Simulation summary

We ran r2SCAN on a (1 1 0) slab of galena (PbS) and found that its surface energy is 0.30 J/m2.
When Hf2O [Pnnm] is calculated with r2SCAN, the bulk modulus is 183 GPa.
When Ag7HgZrNb7O24 [R3] (gap: HSE06, wavelength: 589, thickness: 500) is calculated with r2SCAN with independent particles and HSE06's gap, at long wavelengths, the long-wave refractive index by independent particles is 2.32 and the long-wave birefringence by independent particles is 0.085.
We ran r2SCAN on Fe4CoNi [P-3m1] and found that its density is 8.20 g/cm³, its energy above competing phases is 28 meV/atom, its cohesive energy is 4.77 eV/atom and its states at Fermi level is 0.64 per eV per atom.
When Ba2GeO4 [P2_1/c] is calculated with r2SCAN, the bulk modulus is 70 GPa.
When Na4Al4Ge12Si7 [I-43m] is calculated with HSE06, the theoretical least direct gap is 0.98 eV.
We ran r2SCAN+D4 on CdCN2 [R-3m] and found that its density is 4.85 g/cm³ and its energy above competing phases is -31 meV/atom.
When BaEuF4 [R-3m] is calculated with HSE06, the theoretical least direct gap is 2.65 eV.
We ran r2SCAN on Ti3Mo5Rh2 [P4/mmm] and found that its formation energy is -0.40 eV/atom.
We ran r2SCAN+rVV10 on FeZrTe [F-43m] and found that its theoretical least direct gap is 1.95 eV.
We ran r2SCAN+rVV10 on (ClO2)PF6 [C2/c] and found that its formation energy is -1.84 eV/atom.
When AlSi8S [P-3m1] (temperature: 300) is calculated with r2SCAN+rVV10, the lattice thermal conductivity in its best direction at 300 K by the Boltzmann equation in r2SCAN is 55.46 W/(m K), the mean lattice thermal conductivity with one isotope of each element at 300 K by the Boltzmann equation in r2SCAN is 40.36 W/(m K), the share of the heat-carrying phonons' scattering that is by four-phonon collisions at 300 K by the Boltzmann equation in r2SCAN is 6.2 %, the free path beyond which half of the heat is carried at 300 K by the Boltzmann equation in r2SCAN is 94.5 nm, the lattice thermal conductivity along a at 300 K by the Boltzmann equation in r2SCAN is 55.46 W/(m K) and the lattice thermal conductivity along b at 300 K by the Boltzmann equation in r2SCAN is 55.46 W/(m K).
We ran r2SCAN with the gap of HSE06, with independent particles on NaGeB6 [Cmcm] and found that its highest principal long-wave refractive index is 2.77 and its energy of the single oscillator that stands for its dispersion is 6.4 eV.
When LiInTe2 [I-42d] (temperature: 300) is calculated with Boltzmann equation in PET-MAD, on a structure that the potential relaxed and DFT didn't, the mean lattice thermal conductivity at 300 K by the Boltzmann equation in a learned potential is 4.81 W/(m K), the lattice thermal conductivity in its best direction at 300 K by the Boltzmann equation in a learned potential is 5.80 W/(m K), the lattice thermal conductivity in its worst direction at 300 K by the Boltzmann equation in a learned potential is 4.31 W/(m K), the ratio of the best direction's lattice thermal conductivity to the worst's at 300 K by the Boltzmann equation in a learned potential is 1.35, the mean lattice thermal conductivity with one isotope of each element at 300 K by the Boltzmann equation in a learned potential is 4.89 W/(m K) and the mean width of the phonons, as a share of their frequency, at 300 K by the Boltzmann equation in a learned potential is 1.38 %.
We ran r2SCAN on Cu3Pd2PtO6 [Pmna] (temperature: 300) (remark: without scattering by spins) and found that its lattice thermal conductivity in its best direction at 300 K by the Boltzmann equation in r2SCAN is 50.70 W/(m K), its mean lattice thermal conductivity with one isotope of each element at 300 K by the Boltzmann equation in r2SCAN is 44.82 W/(m K), its lattice thermal conductivity along a at 300 K by the Boltzmann equation in r2SCAN is 50.70 W/(m K), its lattice thermal conductivity along b at 300 K by the Boltzmann equation in r2SCAN is 29.63 W/(m K) and its lattice thermal conductivity along c at 300 K by the Boltzmann equation in r2SCAN is 48.32 W/(m K).
In experiments on AlAs (F-43m), the shear modulus is 42.4 GPa and the Young's modulus is 116 GPa. When AlAs is calculated with r2SCAN+rVV10, the shear modulus is 45 GPa and the Young's modulus is 112 GPa.
When Cu3Zn2S5 [R3m] is calculated with r2SCAN, the magnetic moment is 0.00 μB/atom.
When Cu2GeO3 [P-1] (temperature: 300) is calculated with r2SCAN (remark: without scattering by electrons), the lattice thermal conductivity in its best direction at 300 K by the Boltzmann equation in r2SCAN is 7.47 W/(m K), the mean lattice thermal conductivity with one isotope of each element at 300 K by the Boltzmann equation in r2SCAN is 5.37 W/(m K), the lattice thermal conductivity along a at 300 K by the Boltzmann equation in r2SCAN is 6.55 W/(m K), the lattice thermal conductivity along b at 300 K by the Boltzmann equation in r2SCAN is 7.36 W/(m K) and the lattice thermal conductivity along c at 300 K by the Boltzmann equation in r2SCAN is 2.19 W/(m K).
We ran Boltzmann equation in r2SCAN+rVV10 on ordered Mg0.8Zn0.2Se [R3m] and found that its share of the lattice thermal conductivity that is tunnelling between modes at 300 K by the Boltzmann equation in r2SCAN is 0.98 %, its ratio of the best direction's lattice thermal conductivity to the worst's at 300 K by the Boltzmann equation in r2SCAN is 1.39, its lattice thermal conductivity in its worst direction at 300 K by the Boltzmann equation in r2SCAN is 10.80 W/(m K), its mean width of the phonons, as a share of their frequency, at 300 K by the Boltzmann equation in r2SCAN is 0.75 % and its mean lattice thermal conductivity in r2SCAN with dispersion forces at 300 K is 13.6 W/(m K).
When BaMgPd2O6 [P-31m] is calculated with r2SCAN, the density is 5.35 g/cm³, the energy above competing phases is 17 meV/atom and the cohesive energy is 4.47 eV/atom.
We ran an optimally tuned hybrid on Si16BC14N [P-42m] and found that its theoretical band gap is 2.22 eV.
We ran r2SCAN+rVV10 on Ba2AlSbTe5 [Pnma] and found that its formation energy is -1.17 eV/atom.
When ZrCuSiAs-type LaZnAsO (temperature: 300) is calculated with r2SCAN, the lattice thermal conductivity along c at 300 K by the Boltzmann equation in r2SCAN is 3.06 W/(m K).
When BaSr7Ac8Ga8Ti8O48 [F-43m] (gap: own, wavelength: 266, thickness: 500) is calculated with r2SCAN with independent particles and PBE0's gap, the spread of the onset of absorption between polarisations is 0.00 eV, the absorption coefficient at 266 nm is 0.00 per μm, the limiting solar efficiency of a film 500 nm thick is 0.0 %, the electronic permittivity by independent particles is 4.15 and the Abbe number is 43.5.
We ran r2SCAN+rVV10 on MoTeSe [Pnnm] and found that its formation energy is -0.52 eV/atom.
When BeGe4Te5 [P3m1] is calculated with DD-RSH-CAM with spin-orbit coupling, the theoretical band gap is 0.72 eV.
When ScAlO3 [R3m] is calculated with HSE06, the theoretical band gap is 5.89 eV.
When HfSn2O6(3 1 0) [Pnnm] is calculated with r2SCAN, the surface energy is 1.27 J/m2.
We ran r2SCAN on fluorite-type PrH2 and found that its resistivity at 300 K is 22.0 μΩ cm.
When Tb3ZrS6 [Pnnm] is calculated with r2SCAN, from the Fermi surface, the mean plasma frequency is 1.90 eV.
When Fe5CoB2 [Pmmm] is calculated with r2SCAN, the bulk modulus is 214 GPa.
When MnIr2Se4 [Fd-3m] (temperature: 300) is calculated with Boltzmann equation in the hybrid HSE06, the mean width of the phonons, as a share of their frequency, at 300 K by the Boltzmann equation in HSE06 is 0.33 % and the share of the lattice thermal conductivity that is tunnelling between modes at 300 K by the Boltzmann equation in HSE06 is 0.88 %.